compound  symmetry  system  functional  remark  EA [eV]
Cs1 Hg2 In1 Se4(100) surface  I222, orthorhombic  13.7 Å thick film  HSE12  -  3.2
S1 Se7 Sn3 V1  Pm, monoclinic  isolated sheet, layer number N = 1  HISS  doubtful: this k-mesh is coarse for a metal  6.0
Ba1 Cd1 O1 S1(11-20) surface  P6_3mc, hexagonal  10.4 Å thick film  DFT-PBEsol  -  2.6
Al1 Ba2 P1 Si1(010) surface  P2_1/m, monoclinic  13.0 Å thick film  HSE12  -  2.3
IrSbTe  P213  (001) surface, 12.8 Å film  N12-SX  -  4.1
α-ZrNCl  Pmmn, orthorhombic  isolated sheet, 3L  TM  -  4.6
Bi5 Sb7(010) surface  Cm, monoclinic  19.9 Å thick film  PBEsol+D3(BJ)  -  4.2
In5N2P3  Cm  (010) surface, 3.9 Å film  DFT-HSE06  -  3.5
InPbClI2  Cmcm  sheet, 3 layers  N12-SX  -  2.7
Au1 Cs1 Se3(001) surface  C2/c, monoclinic  3.5 Å thick film  DFT-HSE06  -  2.6
Bi1 Sb1 Te3  -  neutral Te-site vacancy (next to 3 Bi and 3 Sb) in a sheet, cell size N_atoms = 20  DFT-r2SCAN  doubtful  4.4
NaGaO2  I-42d  (110) surface, 3.7 Å film  DFT-r2SCAN  -  2.0
Ca2 Cu1 Fe1 O3 S1(100) surface  P4/nmm, tetragonal  7.5 Å thick film  DFT-r2SCAN  -  3.8
CsLiMgS2  I-4m2  (100) surface, 8.3 Å film  DFT-PBEsol  -  2.1
As1 B5 P2 Sb2(11-20) surface  R3m, rhombohedral  6.9 Å thick film  BLYP+D3(BJ)  -  4.2
Mo1 Se2 Te2 W1  -  neutral W-on-Mo antisite in a sheet, cell size N_atoms = 36  HISS  -  3.7
Pb4 S1 Se1 Te2(010) surface  Cm, monoclinic  6.6 Å thick film  DFT-HSE06  -  3.9
Cd2 P4 Si1 Sn1(100) surface  I-4, tetragonal  11.5 Å thick film  MS1  -  4.0
Hf3 S10 Ti2  C2/m, monoclinic  isolated sheet, 2L  HSE06+D3(BJ)  -  5.4
InGa5TeSe5  Cm  sheet, 1 layer  PBEsol+D3  doubtful  3.8
YScIn2N4  P4mm  (110) surface, 9.4 Å film  DFT-PBEsol  -  3.2
Mo2 N3(010) surface  Cm, monoclinic  12.8 Å thick film  DFT-HSE06  -  4.1
Mg2Cd2Se3Te  R3m  (11-20) surface, 6.5 Å film  DFT-HSE06  -  3.4
S3 Sb1 Y1(010) surface  P2_1/m, monoclinic  10.1 Å thick film  DFT-r2SCAN  -  3.4